rock salt RbBr (Fm-3m), on the r2SCAN+rVV10 structure / PBE0 / calculated smallest direct gap 6.25 eV [experiment: band gap 7.4 eV (rocksalt)]
α-GeSe (Pnma) / DFT-PBE / optical dielectric constant 14.3